Calculated properties

AlGeTe in R-3m | r2SCAN | electronic part of the relative permittivity at the r²SCAN level 8.97
Ga₂GeSe in I-42d | r2SCAN | electronic part of the relative permittivity at the r²SCAN level 12.28
HgCu₂SiSe₃S in Cm | r2SCAN | electronic part of the relative permittivity at the r²SCAN level 10.46
AlCd₂AgTe₄ in I-4 | r2SCAN | electronic part of the relative permittivity at the r²SCAN level 7.59
BaSi4O9 in P-6c2 | r2SCAN | electronic part of the relative permittivity at the r²SCAN level 2.75
B8 MgTe | r2SCAN | electronic part of the relative permittivity at the r²SCAN level 7.60
Ba2S3 in P21/c | r2SCAN | electronic part of the relative permittivity at the r²SCAN level 4.75
Al₂CaO₄ in P2₁/m | r2SCAN | electronic part of the relative permittivity at the r²SCAN level 3.08